{"compound": "amorphous InGaO_x (In/Ga = 1/5)", "system": "Ga atom (with a share of the trapped electrons; neighbours O at 1.95, 2.04 and 2.15 Å; nearest metal Ga at 2.50 Å; 1.75 Å from the defect) at an O vacancy holding one H (charge -1; as H on metal; the missing O was bonded to 3 Ga; nearest metals Ga at 1.8 Å, Ga at 1.8 Å, Ga at 2.0 Å, Ga at 3.3 Å and Ga at 3.6 Å)", "method": "r2SCAN", "remark": "a learned potential made the glass; metals trap two of the electrons, and in HSE06 such forms are almost never as stable as charge +1", "ns(defect) − ns(no defect) within the same atom's sphere": 0.23}